Calculated properties

| compound | space group | case | functional | remark | result |
|---|---|---|---|---|---|
| decomposition of adsorbed SiHCl3 to adsorbed SiHCl2 and adsorbed Cl on silicon-terminated tetragonal WSi2(112) with 8.0 preadsorbed chlorine atoms per square nanometer | - | 1.24 nm² cell | optB88-vdW//rev-vdW-DF2 | the same calculation in rev-vdW-DF2 missed its lab check on clean surfaces' barriers; the layer has a lower arrangement that the search missed; the surface itself rearranges; counts from the reactant's rearranged layer; the top may be too high, as its layer is in a higher form than the reactant's; may include a further rebuilding of the surface | energy of the transition state relative to the gas-phase reactant 3.25 eV; energy of the transition state less that on the clean surface, both relative to the gas 3.19 eV |
| amorphous phase of In-Ga-Zn-O with 2:1:1 cation stoichiometry | - | Zn atom (bonded to 4 O; 3.72 Å from the defect) at an O vacancy holding one H (charge -1; as H on metal; the missing O was bonded to 1 Ga and 2 Zn; nearest metals Zn at 1.6 Å, Ga at 1.6 Å, Zn at 2.6 Å, Zn at 2.7 Å and Zn at 3.4 Å) | HSE06 on r2SCAN geometries | such values missed their lab check; a learned potential made the glass; it may ionize in a larger cell; metals trap two of the electrons, and in HSE06 such forms are almost never as stable as charge +1 | quadrupole coupling C_Q of ⁶⁷Zn 17.9 MHz |
| HfZrO4 | Pc | C on O's site next to F on O's site, polar orthorhombic phase, Hf and Zr in alternate (001) planes, charge -2, spin 1/2, on the O site with 1 Hf and 2 Zr at a mean 2.11 Å and the O site with 2 Hf and 2 Zr at a mean 2.19 Å, about C1 symmetry, nucleus: Hf with 7 O at 2.05 to 2.26 Å, 3.23 Å from the atom with the most spin | HSE | hardly checked against measurements for such a metal; the isotropic part lacks core polarization | principal ¹⁷⁷Hf hyperfine value (smallest in size) -2.77 MHz; principal ¹⁷⁷Hf hyperfine value (middle in size) -10.4 MHz; principal ¹⁷⁷Hf hyperfine value (largest in size) -12.2 MHz |
| gaseous Hdmae | - | name: 2-dimethylaminoethanol | G0W0@ωB97X-D3(BJ)//ωB97X-D3(BJ) | - | binding energy of occupied level 1 (counted from the highest, with levels of like energy grouped) 9.1 eV; binding energy of occupied level 2 (counted from the highest, with levels of like energy grouped) 10.5 eV; binding energy of occupied level 3 (counted from the highest, with levels of like energy grouped) 12.0 eV; binding energy of occupied level 4 (counted from the highest, with levels of like energy grouped) 12.9 eV; binding energy of occupied level 5 (counted from the highest, with levels of like energy grouped) 13.2 eV; binding energy of occupied level 6 (counted from the highest, with levels of like energy grouped) 13.5 eV |